Calculated properties

Formula & Symmetry & System & Method & Remark & Result \\
\hline
Rb2Ba3Cu2Sb2S10 & C2/m & neutral Sb-on-S antisite (next to 1 Cu and 1 S), 38-atom cell & HLE16 & - & total magnetization of the cell 0.997 μ_B; maximum local spin moment 0.337 μ_B \\
Mg3Cd2HgS6 & P3m1 & Au substituting for Hg, 1 in 4 & r²SCAN+D4 & - & substitution energy 1.4 eV \\
AsBaCu & No. 198 & point defect Ba$_{\mathrm{i}}$ (q = 0), vs. pure elements, 24 atoms/cell & WC & doubtful: it includes the strain energy of another functional's geometry & defect formation enthalpy ΔH$_f$ 3.3 eV \\
Li2TlAsS4 & I-42m & Mg substituting for Li, 1 in 8 & PBEsol & - & computed maximum gap around the Fermi energy 0.987 eV; computed electronic gap between occupied and empty levels 0.000 eV \\
(100) Cu$_2$O$_2$S$_2$Sr$_2$Zn surface & No. 139 & 4.0-Å-thick slab & SevenNet-0 (machine-learned potential) & - & surface formation energy 0.6 J m⁻² \\
Ta2BP & P63/mmc & - & PBEsol & - & formation enthalpy -0.9 eV/atom \\
Cu$_3$NiSc$_4$ & No. 123 & point defect V$_{\mathrm{Sc}}$ (q = 0) (8-fold site), cell size N$_{atoms}$ = 32 & HISS & - & D(E) averaged from about 0.4 eV below to about 0.4 eV above E$_F$ 0.550 states/eV per atom \\
CaMgYZn & F-43m & (110) surface, 10.4 Å film & HSE06 & - & computed bandgap energy 0.0 eV \\